Computed values

Task: estimate the WC result for SiGeO4 (space group I-4) (remark: doubtful: it includes the strain energy of another functional's geometry).
Answer: ΔE_mix vs. I-42d SiO2 and I-42d GeO2 13.17 meV per atom